compound	system	method	remark	result
diamond cubic silicon	substitutional Bi atom next to F in an interstitial position, defect charge 0, point group C3v	RPBE at r2SCAN's lattice	-	bond length F-Si (at the defect, 64-site cell, one k-point) 1.759 Å
amorphous SiO2 with 4.1 Si-CH3 per nm²	F atom (bonded to Si of the surface) of reacted XeF2 (split into Xe (with no bond to the surface), CH3F (with CH3 from the slab, with no bond to the surface) and F (on Si)), coverage 0.69 per nm²	r2SCAN+rVV10	one small patch, and a learned potential made the glass; other products may be lower	bond length F-Si (to the surface) 1.59 Å; height above the adsorbate-free surface's top heavy atom -0.1 Å